Simulation summary

Si self-diffusion in bulk diamond-cubic Si, charge state q = 0 by DFT-r2SCAN (remark: not checked against measurements; not relaxed in its magnetic state) => migration barrier of the Si vacancy 0.29 eV